ordered GaSb0.5P0.5 [I-42d] (at 300 K) was studied in r2SCAN meta-GGA, where its phonon thermal conductivity equals 28 W/(m K), its isotope-pure lattice thermal conductivity (LTC) equals 29 W/(m K), its polycrystalline lattice thermal conductivity (100 nm grain size) equals 8.6 W/(m K), its lattice thermal diffusivity equals 18 mm²/s, its constant-volume volumetric heat capacity ρc_v equals 1.57 MJ/(m³ K) and its heat-capacity-weighted relative anharmonic linewidth (% of phonon frequency) equals 0.50.
BaAg2Ta2O7 [I4/mmm] was studied in r2SCAN meta-GGA, where its frequency of the highest phonon mode equals 874 1/cm, its arithmetic mean of the phonon frequencies equals 285 1/cm, its TD derived from the average phonon frequency equals 547 K, its largest gap in the vibrational density of states (VDOS) equals 10 1/cm, its zero-point vibrational energy (ZPVE) equals 53.0 meV atom⁻¹ and its specific heat at constant volume at 298 K equals 0.299 J g⁻¹ K⁻¹.
Within HSE06 hybrid DFT, ErAs (erbium arsenide) [Fm-3m] is found to have a 300 K thermoelectric power (TEP) without doping of -6 μV K⁻¹, a 600 K thermoelectric power (TEP) without doping of -10 μV K⁻¹ and a 900 K thermoelectric power (TEP) without doping of -14 μV K⁻¹.
Electrons in Ag2S3 [Fdd2] was studied in HSE06 + SOC, where its (S²σ/τ)_max at T = 300 K subject to abs(S) ≥ 100 μV/K equals 11 ×10¹⁰ W/(m K² s).
Within r2SCAN meta-GGA, CdSiN2 [Pna21] is found to have a maximum Pockels coefficient r_max of 0.52 pm/V, a largest EO figure of merit n³r of 6.17 pm/V and a maximum electro-optic figure of merit n³r/ε (ε along the field) of 0.59 pm/V.
Within r2SCAN meta-GGA, K3GdV2O8 [P21/m] is found to have an enthalpy of formation of -2.79 eV/atom.
AlCrS3 [Cmc21] was studied in HSE06 hybrid DFT, where its ε_inf equals 6.19, its refractive index n equals 2.49, its birefringence Δn equals 0.348, its reflectivity below the band gap equals 0.182 and its electronic dipole polarizability equals 14.6 Å³ per formula unit.
LiMnO2 [Pmmn] was studied in HSE06 hybrid DFT, where its ε_inf equals 4.33, its refractive index n equals 2.08, its birefringence Δn equals 0.380, its reflectivity below the band gap equals 0.123 and its electronic dipole polarizability equals 4.62 Å³ per formula unit.
Within r2SCAN meta-GGA, BaLa2WO7 [P21/c] (at 300 K) is found to have a phonon frequency below which 50% of the heat is carried of 41 1/cm and a phonon frequency below which 90% of the heat is carried of 115 1/cm.
Within r2SCAN+U and HSE06, NiFe2(PO4)2 [P21/c] is found to have an ε(0) of 6.9.
Within r2SCAN meta-GGA, Sr2LaPtO6 [P21/c] is found to have a F_vib(50 K) of 51 meV atom⁻¹, a F_vib(100 K) of 49 meV atom⁻¹, a F_vib(200 K) of 35 meV atom⁻¹, a F_vib(298 K) of 13 meV atom⁻¹, a F_vib(600 K) of -93 meV atom⁻¹ and a F_vib(1000 K) of -291 meV atom⁻¹.
Sr3MgPdO6 [R-3c] (at 300 K) was studied in r2SCAN meta-GGA, where its κL along a equals 4.7 W/(m K), its b-axis lattice thermal conductivity equals 4.7 W/(m K) and its lattice thermal conductivity κl in the c direction equals 6.6 W/(m K).
TeO2 [C2] was studied in r2SCAN meta-GGA, where its elastic stiffness constant C11 equals 32.0 GPa, its elastic stiffness constant C12 equals 23.3 GPa, its elastic stiffness constant C13 equals 19.5 GPa, its elastic stiffness constant C22 equals 33.4 GPa, its elastic stiffness constant C23 equals 11.5 GPa and its elastic stiffness constant C33 equals 124 GPa.
Within r2SCAN meta-GGA, TmAgS2 [I41md] (remark: without LO-TO splitting) is found to have an ω_max(Γ) of 296 1/cm.
Within r2SCAN meta-GGA, Sc4Bi3Se [Cmmm] is found to have a Tc assuming an effective Coulomb repulsion μ* of 0.10 of 0.00 K and a Tc assuming an effective Coulomb repulsion μ* of 0.16 of 0.00 K.
Within r2SCAN+U and HSE06, Ca3MgFe2(CO3)6 [P-1] is found to have an ε_inf of 2.76, an ionic dielectric constant of 5.13, a refractive index n of 1.66, a birefringence Δn of 0.192, a reflectivity below the band gap of 0.062 and an electronic dipole polarizability of 28.7 Å³ per formula unit.
Within r2SCAN + SOC, holes in Zn3Sb2 (trizinc diantimonide) [C2/m] (remark: The undoped crystal's own electrons and holes change the coefficient by 10 μV/K or more up to 10²⁰ per cm³ at 300 K, up to 10²⁰ at 600 K and up to 10²⁰ at 900 K, and the second set's often at heavier doping and lower temperature too. Those values, of which some even have their sign reversed, hang on the overlap, and on giving electrons and holes the same relaxation time. r2SCAN can close a real gap. HSE06 gives these bands no gap) is found to have a thermoelectric power at 600 K and a carrier density of 1e+18 cm⁻³ of -34 μV K⁻¹, a thermoelectric power at 600 K and a carrier density of 1e+19 cm⁻³ of -28 μV K⁻¹, a thermoelectric power at 600 K and a carrier density of 1e+20 cm⁻³ of 29 μV K⁻¹ and a thermoelectric power at 600 K and a carrier density of 1e+21 cm⁻³ of 49 μV K⁻¹.
Within r2SCAN meta-GGA, ordered WSe1.5S0.5 [P-6m2] is found to have a NLO coefficient d_powder of 5.81 pm/V, a largest second-harmonic generation d coefficient for all-parallel polarisations of 8.41 pm/V and a Miller's delta of 0.005 pm/V.
Within HSE06 + SOC, electrons in CoP2 (cobalt diphosphide) [P21/c] is found to have a peak thermoelectric power factor per relaxation time at 300 K of 44 ×10¹⁰ W/(m K² s), a peak thermoelectric power factor per relaxation time at 600 K of 84 ×10¹⁰ W/(m K² s) and a peak thermoelectric power factor per relaxation time at 900 K of 120 ×10¹⁰ W/(m K² s).
CsYHgSe3 [Cmcm] was studied in r2SCAN+rVV10, where its rms displacement of Cs along the a axis at 298 K equals 0.145 Å, its root-mean-square displacement of cesium atoms along b at 298 K equals 0.134 Å, its u_rms,∥c(Cs, 298 K) equals 0.178 Å, its rms displacement of Y along the a axis at 298 K equals 0.096 Å, its root-mean-square displacement of yttrium atoms along b at 298 K equals 0.124 Å and its u_rms,∥c(Y, 298 K) equals 0.100 Å.
Within r2SCAN + SOC, holes in perovskite strontium tantalum oxynitride [I4/mcm] (remark: The undoped crystal's own electrons and holes change the coefficient by 10 μV/K or more up to 10¹⁸ per cm³ at 900 K, and the second set's often at heavier doping and lower temperature too. Those values hang on the gap, and on giving electrons and holes the same relaxation time. r2SCAN usually makes a gap too narrow. HSE06 gives these bands a gap of 1.94 eV) is found to have a peak thermoelectric power factor per relaxation time at 300 K of 17 ×10¹⁰ W/(m K² s), a peak thermoelectric power factor per relaxation time at 600 K of 49 ×10¹⁰ W/(m K² s) and a peak thermoelectric power factor per relaxation time at 900 K of 81 ×10¹⁰ W/(m K² s).
Within r2SCAN meta-GGA, BaBiSbO6 [P-31c] (at 600 K) is found to have a third-order force as a percentage of the second-order force for classical thermal displacements of 20, a Γ_4ph as a percentage of Γ_total for heat-carrying phonons of 12 and a percentage contribution of tunneling to thermal conductivity of 12.
Holes in PbSe2 [Pa-3] was studied in r2SCAN + SOC (remark: The undoped crystal's own electrons and holes change the coefficient by 10 μV/K or more up to 10¹⁸ per cm³ at 300 K, up to 10¹⁹ at 600 K and up to 10¹⁹ at 900 K, and the second set's often at heavier doping and lower temperature too. Those values hang on the gap, and on giving electrons and holes the same relaxation time. r2SCAN usually makes a gap too narrow. HSE06 gives these bands a gap of 0.32 eV), where its thermoelectric power at 600 K and a carrier density of 1e+18 cm⁻³ equals 123 μV K⁻¹, its thermoelectric power at 600 K and a carrier density of 1e+19 cm⁻³ equals 213 μV K⁻¹ and its thermoelectric power at 600 K and a carrier density of 1e+20 cm⁻³ equals 107 μV K⁻¹.
V5Te4 [C2/m] (at 600 K) was studied in r2SCAN meta-GGA, where its median group velocity of heat-carrying phonons along the direction of lowest thermal conductivity equals 1.5 km s⁻¹ and its median heat-carrier lifetime in the least thermally conductive direction equals 14 ps.